amorphous InGaZnO4 (cooled at 270 K/ps), O atom (bonded to 3 In and 1 Zn at 2.10 to 2.28 Å), defect-free, quenched sample 2
functional: r2SCAN with semicore states
remark: such values missed their lab check; a learned potential made the glass
quadrupole coupling C_Q of ¹⁷O: -3.32 MHz